DFT results

Q: What does DFT (r2SCAN) give for MoAl5 (P321)?
A: The mean Bader basin volume (Mo) is 25.2 Å³ and the mean Bader basin volume (Al) is 13.1 Å³.

Task: estimate the r²SCAN+U result for MnP3O9 (Cc).
Answer: nearest neighbours (P–O) 1.47 Å and nearest neighbours (Mn–O) 1.91 Å